monoclinic B7N2P2As3 (Cm) | DFT-HSE06 | theoretical lowest direct bandgap 1.817 eV | direction-averaged hole mass mh (harmonic mean) 0.294 m₀
trigonal TiSnPtS6 (P3m1), -1.6% biaxial strain in the (0001) plane | TASK | theoretical lowest direct bandgap 0.990 eV
orthorhombic Pb2ScBiSn2O9 (Cmmm) | WC | theoretical lowest direct bandgap 2.060 eV
CdSiCl6 (R-3) | DD-r2SCANH | theoretical lowest direct bandgap 4.845 eV
Hf4Se5S3 (Pm), Pm order with 50% unlike pairs | r2SCAN+D3(BJ) | theoretical lowest direct bandgap 0.851 eV
Sr2SiPtO6 (I4/m) | DFT-PBEsol | theoretical lowest direct bandgap 0.526 eV
monoclinic InTaP2O8 (C2/m) | r2SCANh | theoretical lowest direct bandgap 3.921 eV | median optical transition energy 9.033 eV
orthorhombic Na2SnCl4 (Cmmm), on the lattice of Na2SnBr4 | DD-RSH-CAM | theoretical lowest direct bandgap 5.521 eV
pyrite-type SnO2, +3.38% shear strain between [110] and [001] | QSGW | theoretical lowest direct bandgap 3.532 eV [experiment: unstrained SnO2 (rutile, P42/mnm): band gap = 3.5 eV]
orthorhombic AgNa2AsS4 (Pmn21) | DFT-PBEsol | theoretical lowest direct bandgap 1.372 eV
pyrochlore-type In2Si2O7 | DFT-HSE06 | theoretical lowest direct bandgap 4.305 eV
2H-ZnSe | DFT-HSE06 | theoretical lowest direct bandgap 2.377 eV | direction-averaged hole mass mh (harmonic mean) 0.315 m₀ [experiment: band gap = 2.8 eV (wurtzite, 0 K, direct); ZnSe (F-43m): hole mass = 0.6 m_e (density-of-states)]